diarsenic triselenide (As₂Se₃) [C2/m] by r2SCAN+rVV10 -> percent change in lattice parameter a per 1% change in volume 0.54, percentage b-axis strain at 1% volumetric strain 0.06, percent c-axis strain at 1% volumetric strain 0.38
Al3 C2 O5 Sc3 [P6₃/mmc] by r²SCAN -> percent change in lattice parameter a per 1% change in volume 0.33, percent c-axis strain at 1% volumetric strain 0.34
Hf5Si3 [P63/mcm] by r²SCAN -> percent change in lattice parameter a per 1% change in volume 0.31, percent c-axis strain at 1% volumetric strain 0.39
Bi3FeO6 [Cmc21] by r2SCAN+U -> percent change in lattice parameter a per 1% change in volume 0.39, percentage b-axis strain at 1% volumetric strain 0.65, percent c-axis strain at 1% volumetric strain -0.04